{"compound": "Zr15GaSi16", "space_group": "C2", "method": "DFT-LDA", "K0 [GPa]": 149}
{"compound": "Ag15CuCd8Si8S32", "space_group": "P1", "method": "r2SCANh", "computed bandgap [eV]": 2.14}
{"compound": "HfZrC2", "space_group": "P4/mmm", "system": "Nb at infinite dilution", "method": "r²SCAN", "solution energy of Nb [eV]": -1.61, "ΔH_sol(Nb) at saturation [eV]": -0.14, "relaxation volume of the Nb solute [Å^3]": -4.2}
{"compound": "Zn2In2Se5", "space_group": "R3m", "method": "r2SCAN+rVV10", "net magnetic moment μ [Bohr magnetons per atom]": 0.00}
{"compound": "Ba3Fe3N5", "space_group": "P-1", "system": "(100) facet", "method": "r²SCAN", "valence band maximum below the vacuum level [eV]": 1.97}
{"compound": "TiW3B4", "space_group": "Amm2", "method": "r²SCAN", "ΔHf [eV per atom]": -0.61}
{"compound": "Sc5Pd3", "space_group": "P4/mmm", "method": "r²SCAN", "volumetric mass density [g/cc]": 5.78, "ΔE vs. competing phases [meV/atom]": 55, "E_coh [eV per atom]": 4.72, "N(EF) [per eV per atom]": 0.61}
{"compound": "pyrophanite (MnTiO3)", "system": "(0001) facet", "method": "r2SCAN+U+rVV10", "E_surf [J m-2]": 1.12}
{"compound": "La3PbSn6", "space_group": "Cmmm", "method": "r²SCAN", "net magnetic moment μ [Bohr magnetons per atom]": 0.00}
{"compound": "CuMgO2", "space_group": "Cmme", "system": "(201) facet", "method": "r2SCAN+rVV10", "E_surf [J m-2]": 1.15}
{"compound": "NbSe5", "space_group": "Cmcm", "system": "(041) facet", "method": "r2SCAN+rVV10", "E_surf [J m-2]": 0.26}
{"compound": "Mo3Se4", "space_group": "R-3", "system": "(10-11) surface", "method": "RPBE", "E_surf [J m-2]": 0.15}